DFT results

La4Ni4Bi3Sb5 in P-4m2 by r²SCAN+rVV10 => mean atoms-in-molecules (AIM) basin volume for La 22.9 Å^3, mean atoms-in-molecules (AIM) basin volume for Ni 14.7 Å^3, mean atoms-in-molecules (AIM) basin volume for Bi 33.9 Å^3, mean atoms-in-molecules (AIM) basin volume for Sb 29.5 Å^3
LaMg$_2$PtAu in I4mm by r2SCAN meta-GGA => La-site V$_{zz}$ 7.22 ×10²¹ V/m², (V$_{xx}$ − V$_{yy}$)/V$_{zz}$ at the La site 0.00, La quadrupolar coupling magnitude 36.0 MHz, highest ν$_{NQR}$(La) 7.71 MHz, Mg-site V$_{zz}$ 0.54 ×10²¹ V/m², (V$_{xx}$ − V$_{yy}$)/V$_{zz}$ at the Mg site 0.65
Ac$_4$GaCl$_5$ in Immm by r²SCAN+rVV10 => DOS at E$_F$ with SOC 0.42 per eV per atom
Mg3HfPd4 in I4/mmm by r2SCAN meta-GGA => shortest Mg–Pd bond length 2.74 angstrom, shortest Hf–Pd bond length 2.77 angstrom
Zr$_2$AuZn$_2$ in P4/mbm by r2SCAN meta-GGA => plasma frequency 2.71 eV, v$_F$,rms 3.00 ×10⁵ m/s, resistivity–mean free path product (ρλ) 21.6 ×10⁻¹⁶ Ω m², min. plasma freq. 2.09 eV, Drude plasma energy (maximum over directions) 3.64 eV, ρ$_{0λ}$ along the best axis 12.4 ×10⁻¹⁶ Ω m²
InAlBi$_2$ in I$\bar{4}$2d by HSE06 hybrid DFT => calculated fundamental gap including spin–orbit effects 0.00 eV
Ba$_2$Ag$_2$Au$_4$Al in I4/mmm by r2SCAN meta-GGA => E$_{form}$ -0.50 eV atom⁻¹
Ba$_3$Ga$_2$Se$_6$ in C2/c by r²SCAN+rVV10 => E$_{form}$ -1.68 eV atom⁻¹